* rhombohedral strontium fluorotitanate (SrTiF6) [No. 166], -1.5% biaxial strain in the (0001) plane: r2SCAN theoretical E_gap 4.87 eV
* rhombohedral WNa3O3F3 [No. 146]: Hartree-Fock theoretical E_gap 14.98 eV
* tetragonal ZnPt2Zr [No. 123]: BLYP theoretical E_gap 0.00 eV
* In4P3Sb [Pmm2]: r2SCAN theoretical E_gap 0.27 eV